- Cu3Sc2GaO6 (P6322): r²SCAN density 5.10 g/cm³, energy relative to competing phases 36 meV/atom, cohesive energy of the solid 5.51 eV per atom
- Be2GeCN4 (I-4): r²SCAN density 4.31 g/cm³, energy relative to competing phases 168 meV/atom, cohesive energy of the solid 5.28 eV per atom
- Ca2PtSi3 (P6/mmm), (11-21) face: r²SCAN specific surface energy 1.15 J/m2
- ordered Ge0.5Si2.5N4 (Cc): r²SCAN E_f -1.08 eV per atom
- Na3PtAu2Sn3 (P-62m), (20-21) face: r²SCAN specific surface energy 0.61 J/m2
- BiCu24As7S32 (P-42m): HSEsol E_f -0.32 eV per atom
- ordered CdTe0.8Se0.2 (P3m1), H at an interstitial site: the study of a defect (r²SCAN+rVV10, against HSE06's band edges) defect formation enthalpy at mid-gap E_F under the growth conditions most favourable to the defect 1.50 eV
- PdAu3Re4N8 (P63/mmc): PBEsol E_f -0.12 eV per atom
- NiGaSb (F-43m): r²SCAN E_f -0.23 eV per atom
- La2Ni3Ge5 (Ibam), (021) surface, no spin: r²SCAN specific surface energy 1.13 J/m2
- CoGeTeO6 (P42nm), gap: HSE06, wavelength: 589, thickness: 500: an independent-particle absorption spectrum (r²SCAN+U, shifted to HSE06's gap) computed blueshift of the optical absorption onset from the electronic band gap 1.07 eV, index of refraction n for 589 nm light 2.14, optical birefringence at 589 nm 0.091
- Ag17PdF9 (P3m1): r²SCAN, with the LDA for the positron positron lifetime in the defect-free lattice 133 ps
- NaBeN (Cmce): HSE06 computed electronic band gap 2.39 eV
- Ta4Pt4In3Ga (P-43m): r²SCAN+rVV10 E_f -0.52 eV per atom
- Pt6SnTe (I4mm): r²SCAN net spin moment 0.00 μB per atom
- Zn2Ga2O5 (R3m): the study of doping limits (r²SCAN, against HSE06's band edges) CBM energy minus n-type Fermi-level pinning energy 0.03 eV, p-type Fermi-level pinning energy above the valence-band maximum 1.95 eV
- Ti12Pt2Au4C9 (R-3m), (0001) face: r²SCAN F adsorption energy (r2SCAN) 0.80 eV
- CsBaPd6Si2 (P6/mmm): r²SCAN E_f -0.44 eV per atom
- W7Zn (Im-3m), (110) face: r²SCAN (remark: on the W3Zn side of (110), with the saddle 0.69 eV below the gas) DFT-r2SCAN reaction barrier for H2 dissociation starting from the free molecule and clean surface 0 eV
- CsScTeSe (P21/m): r²SCAN+rVV10 minimum site-exchange energy of two unlike atoms 3.34 eV
- KCuHfS3 (P21/m): the study of doping limits (r²SCAN, against HSE06's band edges) p-type Fermi-level pinning energy above the valence-band maximum -0.83 eV, CBM energy minus n-type Fermi-level pinning energy -0.01 eV
- NiPd2Si3 (P21/c): r²SCAN mean atomic volume 13.8 A^3/atom
- 2H-AuAlO2 (P63/mmc): r²SCAN density 9.55 g/cm³, energy relative to competing phases 15 meV/atom, cohesive energy of the solid 5.26 eV per atom
- KY2SbTe2 (P-3m1): r²SCAN+rVV10 mean atomic volume 33.1 A^3/atom